DFT results

A two-dimensional structure of SnPtS4 [P2/m] (3 layers) was studied in HSE06@PBE, where its calculated bandgap energy equals 1.8 eV.

Within hybrid DFT (HSE06), a two-dimensional structure of copper(I) chloride (CuCl) [P42/ncm] (1 layer) is found to have a calculated bandgap energy of 4.1 eV. Experiment gives bulk CuCl (F-43m) a band gap of 3.4 eV (0 K).